First-principles data

## rhombohedral Ni3AuSn6 in R-3m, (11-20) face, 6.4-Å-thick slab
HSE06 results
work function: 4.47 eV